Calculated properties

- Mg8RuAg2 (Immm): r2SCAN Drude plasma energy ħΩ_p 4.42 eV, √⟨v_F²⟩ 6.65 ×10⁵ m/s, resistivity–mean free path product (ρλ) 17.4 ×10⁻¹⁶ Ω m², ωp,min 2.99 eV, maximum plasma frequency 5.18 eV, best-axis ρλ 12.6 ×10⁻¹⁶ Ω m²
- yttrium manganese indium bromide (YMnInBr6) (P-31c, No. 163): HSE06 calculated VBM–CBM gap 3.67 eV
- ScHS (P-6m2): r2SCAN shifted to the HSE06 gap long-wavelength index of refraction 3.02, high-frequency relative permittivity 9.12, refractive index n (λ = 589 nm) 3.36, static electronic birefringence 0.073, birefringence (λ = 589 nm) 0.151, energy at which direct absorption first reaches 1 per micrometre 1.71 eV
- C2 In1 S1 V4 (P-6m2, No. 187): r2SCAN nearest-neighbour V–C distance 2.01 Å, nearest-neighbour V–S distance 2.40 Å, nearest-neighbour V–In distance 2.92 Å
- manganese indium protactinium oxide (MnInPaO6) (P312, No. 149): r2SCAN+U average spin moment per Mn atom including induced moments 3 μB
- ScTaCoRu intermetallic (F-43m, No. 216): r2SCAN + SOC net spin magnetization 0.20 T
- lanthanum scandium titanium sulfide (La2ScTiS6) (P21/c, No. 14): r2SCAN average spin moment per Ti atom including induced moments 1 μB
- Zn2GaAl3 (P63/mmc): r2SCAN nearest-neighbour Zn–Al distance 2.75 Å, closest Ga–Ga contact distance 2.83 Å
- ScPd14Au intermetallic (P4/mmm, No. 123): r2SCAN formation energy per atom -0.24 eV atom⁻¹
- RbPSe6 (Pca21): r2SCAN + SOC valence-band spin splitting Δv 18 meV, spin-orbit-induced spin splitting in the conduction band 16 meV
- barium manganese fluoride (BaMnF6) (R-3, No. 148): HSE06 calculated direct gap Eg^dir 5.61 eV
- Ag3In2Sn2 (C2/m): r2SCAN interband imaginary permittivity ε″ at 0.5 eV 90, interband imaginary permittivity ε″ at 0.75 eV 81, interband imaginary permittivity ε″ at 1 eV 65, interband imaginary permittivity ε″ at 1.25 eV 42, interband imaginary permittivity ε″ at 1.5 eV 34, interband imaginary permittivity ε″ at 2 eV 20
- LiPuRuRh intermetallic (F-43m, No. 216): r2SCAN interband imaginary permittivity ε″ at 0.5 eV 52, interband imaginary permittivity ε″ at 0.75 eV 43, interband imaginary permittivity ε″ at 1 eV 37, interband imaginary permittivity ε″ at 1.25 eV 34, interband imaginary permittivity ε″ at 1.5 eV 26, interband imaginary permittivity ε″ at 2 eV 32
- C12H19NO7 (P21, No. 4): r2SCAN+rVV10 C 2p electron count per atom (filled states) 2.6, occupied C 2p band centre relative to the VBM -5.33 eV, H 1s electron count per atom (filled states) 0.7, occupied H 1s band centre relative to the VBM -5.34 eV, O 2p electron count per atom (filled states) 4.5, occupied O 2p band centre relative to the VBM -3.57 eV
- Cl2 Cu1 F1 Tl1 (I4/mcm, No. 140): HSE06 calculated direct gap Eg^dir 2.21 eV, calculated band gap including spin-orbit coupling 2.17 eV
- mercury neptunium tin chloride (HgNpSnCl6) (P312, No. 149): r2SCAN+rVV10 density of states effective mass for electrons 14 m_e, effective density of states for electrons at T = 300 K 1.4e+21 cm^-3, gap to the next-higher conduction band in the same spin channel 0.00 eV, E_CBM(opposite spin) − E_CBM 0.54 eV, hole effective mass mp* 2.1 m_e, effective hole mass for density of states calculations 1.2 m_e
- lanthanum yttrium carbide (LaYC4) (C2/m, No. 12): r2SCAN Drude plasma energy ħΩ_p 5.72 eV, √⟨v_F²⟩ 8.13 ×10⁵ m/s, resistivity–mean free path product (ρλ) 12.9 ×10⁻¹⁶ Ω m², ωp,min 5.14 eV, maximum plasma frequency 6.59 eV, best-axis ρλ 10.1 ×10⁻¹⁶ Ω m²
- F11 Fe6 O1 (Amm2, No. 38): r2SCAN+U average volume per atom 12.0 A^3/atom
- magnesium indium fluoride (MgIn2F4) (I4/mmm, No. 139): r2SCAN In NQCC (absolute value) 38.8 MHz, highest ν_NQR(In) 6.46 MHz
- MgZr2 intermetallic (R-3m, No. 166): r2SCAN worst-axis ρ0λ 97.4 ×10⁻¹⁶ Ω m²
- YbPb3 (Pm-3m): r2SCAN absorption cross section per particle volume (C_abs/V) for a small sphere immersed in water, 400 to 700 nm 10 μm²/μm³, absorption cross section per particle volume (C_abs/V) for a small sphere immersed in water, 700 to 1350 nm 1.8 μm²/μm³
- C12H12NO2P (P21, No. 4): r2SCAN+rVV10 E_hull 250 meV atom⁻¹, atomization energy per atom 4.96 eV atom⁻¹, volumetric mass density 1.43 g/cm^3
- Ti5Mn4Pd intermetallic (P4/mmm, No. 123): r2SCAN Ti 3d electron count per atom (filled states) 2.9, occupied Ti 3d band center relative to the Fermi level -1.88 eV, Mn 3d electron count per atom (filled states) 6.0, occupied Mn 3d band center relative to the Fermi level -1.73 eV, Pd 4d electron count per atom (filled states) 9.2, occupied Pd 4d band center relative to the Fermi level -4.18 eV
- Co2 Ge1 S4 (Fd-3m, No. 227): r2SCAN nearest-neighbour Co–S distance 2.31 Å, nearest-neighbour Ge–S distance 2.33 Å
- niobium molybdenum germanide (Nb4MoGe3) (I4/mcm, No. 140): r2SCAN average volume per atom 16.3 A^3/atom
- Nb3W2Mo intermetallic (Imma, No. 74): r2SCAN niobium 4d density of states at the Fermi energy per eV per niobium atom 0.39, tungsten 5d density of states at the Fermi energy per eV per tungsten atom 0.51, molybdenum 4d density of states at the Fermi energy per eV per molybdenum atom 0.50
- W4Mo5 intermetallic (I4/mmm, No. 139): r2SCAN Drude plasma energy ħΩ_p 7.48 eV, √⟨v_F²⟩ 8.55 ×10⁵ m/s, resistivity–mean free path product (ρλ) 7.99 ×10⁻¹⁶ Ω m², ωp,min 7.39 eV, maximum plasma frequency 7.66 eV, best-axis ρλ 7.69 ×10⁻¹⁶ Ω m²
- Mg4PdCu2 intermetallic (R-3m, No. 166): r2SCAN stiffness coefficient c11 111 GPa, stiffness coefficient c12 57.0 GPa, stiffness coefficient c13 40.8 GPa, stiffness coefficient c33 101 GPa, stiffness coefficient c44 34.0 GPa, stiffness coefficient c14 -0.8 GPa
- Sc4Co3Cu intermetallic (P4/mmm, No. 123): r2SCAN dip position in the reflection spectrum 550 nm, R at the reflectance dip 43 %
- P2 S3 Sb1 Y6 (C2/m, No. 12): r2SCAN stiffness coefficient c46 -10.8 GPa
- Pt2VGa intermetallic (P4/mmm, No. 123): r2SCAN CIE L* 78, a* value -1, CIE b* -3, C*ab 3
- KInP2S7 (C2): r2SCAN incompressibility 19 GPa